Simulation summary

Compound, Symmetry, System, Functional, Result
Co2Ni3Si10, R-3m, +1.5% strain applied along the [0001] axis, PBEsol, density of states within about 0.4 eV of the Fermi energy 0.192 states/eV per atom; energy relative to the unstrained structure 2.243 meV/atom; uniaxial stress (tension positive) 3.769 GPa
CoNi2Cu2, R-3m, -, WC, density of states within about 0.2 eV of the Fermi energy 0.951 states/eV per atom; electron spin polarization in an energy window around EF -64.09 %; largest local spin magnetic moment μ_spin 1.743 μB
AsPN2Cl4, Cm, +1.5% uniaxial strain along [010], PBE+D3(BJ), unit-cell edge length a 6.672 Å; b-axis length 11.67 Å; lattice constant c 4.967 Å; ρ_calc 2.369 g/cm3; average nearest-neighbor distance 1.860 Å; minimum distance from As to its nearest neighbors 1.743 Å
ordered Ga0.5Al0.5Sb, P-4m2, (001) plane strained biaxially by -3%, r2SCAN, theoretical bandgap energy 0.64 eV